First-principles data

Calculations on an isolated In adatom on W(110) with r2SCAN+rVV10 yield a distance to the nearest W atom (at the easiest hop's saddle) of 2.83 Å, a height above the clean surface's outermost atom (at the easiest hop's saddle) of 2.45 Å, a Bader charge (at the easiest hop's saddle) of 0.20 e and a magnitude of its Hirshfeld spin moment (at the easiest hop's saddle) of 0.00 μB.